We ran HSE06 on Ti substituting for Hf in monoclinic HfO₂ (energetically preferred configuration in each charge state) (remark: not checked against measurements) and found that its ΔV_rel (q = +1, EF = EV) is -5.1 Å^3 and its V_rel (q = +1, EF = CBM) is -5.1 Å^3.

We ran RPBE//rev-vdW-DF2 on N₂ on the (110) surface of molybdenum precovered with 16.9 silicon atoms per nm² (surface cell area 1.12 nm²) (remark: the same calculation in rev-vdW-DF2 missed its lab check on clean surfaces; it binds differently on the clean surface) and found that its change in adsorbate binding energy from the clean surface (positive = weakened, negative = strengthened) is 0.83 eV.

We ran r2SCAN on r2SCAN+rVV10 geometries on the reaction Si-O + H2 → Si-H + H-O of one molecule with one Si-O bond in amorphous phosphosilicate with a 1:8 phosphorus-to-silicon atom ratio (represented by Si₃₂P₄O₇₄) (local geometry of one site selected for a low transition state: Si–O 1.63 Å, Si–O–Si 132°, 4 O nearest neighbours at the attacked Si, 2 Si at the leaving O) (remark: not checked against measurements; the glass is a bond-switching model) and found that its ΔE(free molecule + empty glass → pre-reaction complex) is -0.05 eV.

We ran rev-vdW-DF2//r2SCAN+rVV10 on the reaction BCl3 → BCl2* + Cl* (opening one of the surface's Si-O bonds) on dried a-SiO₂ with strained, exposed Si sites and 1.4 free OH/nm² (1.45 nm² supercell) (remark: r2SCAN+rVV10 missed its lab check on barriers; one patch of a glass that a learned potential made; the slab has a lower form) and found that its transition-state energy relative to the adsorbed state is 0.23 eV and its apparent barrier (transition state vs. separated reactants) is -0.23 eV.

We ran harmonic transition-state theory on rev-vdW-DF2 on the reaction N2H4* + Cl* → NH2NH* + HCl* on Cu(111) (remark: this method missed its lab check on barriers; a lower minimum than the products' lies just after the saddle) and found that its log10 of the site-normalized backward rate constant in s⁻¹ at unit coverages, 300 °C is 11.8.

When an O atom (bonded to 2 In, 1 Ga and 1 Zn; 3.76 Å from the defect) at an O vacancy holding one H (charge +1; as H on metal; the missing O was bonded to 3 In and 1 Ga; nearest metals In at 1.9 Å, In at 2.2 Å, In at 2.6 Å, Ga at 2.7 Å and In at 3.8 Å) in a-InGaZnO (In:Ga:Zn = 3:2:1) is calculated with HSE06 on r2SCAN geometries (remark: such values missed their lab check; a learned potential made the glass), the ¹⁷O QCC (C_Q) is -2.55 MHz.

When Na substituting for Ti in anatase TiO₂ is calculated with r2SCAN (remark: this charge state isn't settled), the nearest-neighbour Na–O distance, charge state 0 is 2.02 Å and the sodium displacement from the lattice site in the 0 charge state is 0.14 Å.

We ran transition-state theory on HSE06-D3(BJ)//r2SCAN+rVV10 on the reaction O-H* + O-Ta(NMe2)4* → (O)2Ta(NMe2)3* + HNMe2 (later ligand exchange; following O-H* + Ta(NMe2)5 → O-Ta(NMe2)4* + HNMe2; the grafted Ta is bonded to two O of the surface) on amorphous InGaZnO₄ with 6.9 OH/nm² (1.16 nm² surface cell) (remark: r2SCAN+rVV10 missed its lab check on barriers; a higher saddle may lie on the way; one patch of a glass that a learned potential made; the products lie above the transition state) and found that its log10 of the rate constant in s⁻¹ at 100 °C is -1.0, its log10 of the rate constant in s⁻¹ at 200 °C is 1.7, its log10 of the rate constant in s⁻¹ at 300 °C is 3.5 and its log10 of the rate constant in s⁻¹ at 400 °C is 4.8.

When polar o-Hf₀.₅Zr₀.₅O₂ with 12.5% of the cations replaced by Lu and 3.12% of the O sites left vacant as compensation (fully relaxed, one Hf₁₄Zr₁₄Lu₄O₆₂ special quasirandom structure (SQS), single-domain, x_1 along the long axis and x_3 along P, with P referenced to fluorite) is calculated with PBEsol (remark: not checked against measurements), the elastic stiffness constant C44 is 69 GPa, the elastic stiffness constant C55 is 59 GPa and the elastic stiffness constant C66 is 94 GPa.

When an O atom (bonded to 3 Ga at 1.81 to 2.09 Å) in a-InGaZnO (In:Ga:Zn = 1:2:1) (quenched, defect-free, sample ID 2) is calculated with LAK on r2SCAN geometries (remark: such values missed their lab check; a learned potential made the glass; the sign means little, as η is near 1), the ¹⁷O QCC (C_Q) is 4.43 MHz.

When Fe substituting for In in cubic InP (space group F4̄3m) is calculated with r2SCAN+rVV10, the Bader charge of the Fe atom in charge state 0 is 0.96 e and the Bader charge of the Fe atom in charge state -1 is 0.84 e.

We ran PBE0-D3(BJ)//ωB97X-D3(BJ) on the gas-phase dissociative ionization e⁻ + GaCl3(NHMe2) → GaCl2(NHMe2)⁺ + Cl + 2 e⁻ (remark: not checked against measurements) and found that its thermodynamic threshold (T = 0 K) is 10.87 eV.

We ran rev-vdW-DF2 on an adlayer of CH3 on Si-terminated tetragonal MoSi2(112) (1.24 nm² cell) (remark: not checked against measurements; the surface itself rearranges; may be far too high, as forms that rebuild the surface were set aside) and found that its coverage-averaged adsorption energy at 11.3/nm², per adsorbate, negative when stable is -1.83 eV and its coverage-averaged adsorption energy at 12.1/nm², per adsorbate, negative when stable is -1.65 eV.

We ran r2SCAN on Fe substituting for Si in 3C-SiC (space group F4̄3m) (remark: this charge state isn't settled) and found that its Bader charge of the Fe atom in charge state +1 is 1.05 e and its Bader charge of the Fe atom in charge state 0 is 0.99 e.

When off-center O on the Al site in Al₃Os₂ (space group I4/mmm) (Wyckoff position 4e (Al)) is calculated with LAK + defect scattering theory (remark: not checked against measurements; spin-orbit coupling would change it), the isotropic average of the dilute-limit defect resistivity per at.% is 82.2 μΩ cm per at.%.

We ran DD-RSH-CAM on Si substituting for Se in 2H-WSe₂ (remark: a charge may not be stable) and found that its lowest stable defect charge state is -2 e.

We ran HSE06 on lithium- and hafnium-codoped wurtzite AlN, with 8.33% and 16.7% of cation sites occupied, respectively (stress-free, Al₃₆Hf₈Li₄N₄₈ SQS supercell, one configuration) (remark: the same calculation in r2SCAN+rVV10 missed its lab check) and found that its thickness-mode electromechanical coupling coefficient kt² is 19.7 %.

We ran r2SCAN on r2SCAN+rVV10 geometries on a surface O atom (bonded to 2 Al, and to O of the adsorbate; 3.3 Å below the adsorbate-free surface's top heavy atom) beside adsorbed atomic O on amorphous Al₂O₃ with 7.2 OH groups/nm² (adsorbed at a surface density of 0.90 × 10¹⁴ per cm²) (remark: one small patch, and a learned potential made the glass; the surface is metastable, as it has a lower form; at best metastable, as a reacted form is lower; a bond of the surface opens) and found that its initial-state Bader charge of O (no core hole) is -0.95 e.

We ran HSE06+rVV10 on r2SCAN+rVV10 geometries on one W atom on free-standing monolayer 1T-HfSe2 with two Se vacancies, one in each face and as close as they can be (remark: the same calculation in r2SCAN+rVV10 missed its lab check; may not be converged; includes a lasting relaxation of the sheet; the empty opening is metastable) and found that its ΔETS for atom permeation, referenced to the gas-phase atom is -4.06 eV and its saddle-point energy for permeation through the sheet, relative to an adatom on the pristine sheet is -0.01 eV.

When the reaction SiH2Cl* → SiH2* + Cl* on Co/Si-terminated CoSi(100) is calculated with rev-vdW-DF2 (remark: this method missed its lab check; the top lies below the separated reactants or products), the forward barrier Ea,fwd, referenced to the adsorbed reactant is 0.11 eV.

When the gas-phase dissociative ionization e⁻ + MoO(OMe)2 → Mo(OMe)2 + O⁺ + 2 e⁻ is calculated with r2SCAN-D4//ωB97X-D3(BJ) (remark: not checked against measurements; a ground state's spin is unsure), the thermodynamic threshold (T = 0 K) is 20.82 eV.

We ran r2SCAN with HSE06 band edges on Ru substituting for Ga in wurtzite GaN (space group P6₃mc) (remark: less sure for a partly filled d or f shell; the host's gap may be too narrow) and found that its (2+/1+) thermodynamic transition level above the valence band edge is 0.71 eV and its (2+/1+) thermodynamic transition level below the conduction band edge is 2.50 eV.

When a Zn atom (neighbours O at 1.89, 1.90 and 1.95 Å; nearest metal Zn at 3.11 Å; 2.48 Å from the defect) at an O vacancy (charge +2; the missing O was bonded to 1 In and 3 Zn; nearest metals In at 1.6 Å, Zn at 2.5 Å, Zn at 2.5 Å, Zn at 2.7 Å and Ga at 3.0 Å) in amorphous In-Ga-Zn oxide (In:Ga:Zn = 1:1:4) is calculated with HSE06 on r2SCAN geometries (remark: such values missed their lab check; a learned potential made the glass), the ⁶⁷Zn quadrupolar coupling constant C_Q is 50.2 MHz and the electric field gradient asymmetry parameter is 0.17.

When vanadium substituting for Ni in AlNi (space group Pm3̄m) is calculated with PBEsol (remark: not checked against measurements), the E_f − E_f,min for V sites, Ni-rich limit bounded by zero native defect formation energy is 1.68 eV, the E_f − E_f,min for V sites, Al-rich limit bounded by zero native defect formation energy is 0.00 eV and the formation energy above that of the most favorable V site, for chemical potentials at the middle of their allowed range is 0.69 eV.